Q: What does hybrid DFT (HSE06) give for a (110)-oriented Ba4Mg3Ag surface (space group P4/mmm) (8.9 Å film)?
A: The calculated band gap is 0.00 eV.

Q: What does hybrid DFT (HSE06) give for MgBe2Hg9S6Te6 (space group Cm) (remark: doubtful: the k-mesh, or the interpolation on it, may be too coarse)?
A: The calculated band gap is 0.18 eV.

Q: What does DFT (r2SCAN) give for MoWO3 (space group R3c)?
A: The calculated band gap is 0.00 eV.

Task: estimate the HSE12s result for the (100) surface of Ru2CuAl3 (space group P4/nmm) (8.5 Å film).
Answer: calculated band gap 0.00 eV

Q: What does hybrid DFT (HSE06) give for ordered In0.6Ga0.4P0.4As0.6 (space group C2)?
A: The calculated band gap is 0.98 eV.

Task: estimate the PBEsol+DMFT result for PdFe4Pt2 (space group Cm).
Answer: calculated band gap 0.00 eV

Q: What does HISS give for a (11-20)-oriented CdZn2S2Te surface (space group P3m1) (8.1 Å film)?
A: The calculated band gap is 2.80 eV.

Task: estimate the r2SCAN+SOC result for the (110) surface of YScIn2N4 (space group P4mm) (11.7 Å film).
Answer: calculated band gap 1.15 eV